When La2PtZnN (space group P4/mmm, No. 123) is calculated with DFT-r2SCAN, the volume is 20.7 Å³ per atom. We ran DFT-HSE06 on Cd2HgSSe2 (space group P3m1, No. 156) and found that its volume is 28.0 Å³ per atom. When LuScV2O8 (space group I-4m2) is calculated with DFT-PBEsol, the longitudinal speed of sound in a polycrystal is 6.593 km/s, the transverse speed of sound in a polycrystal is 3.218 km/s and the elastic Debye temperature is 468.6 K. When YZnAsO (space group R-3m, No. 166) is calculated with DFT-r2SCAN, the energy of formation is -2.06 eV per atom.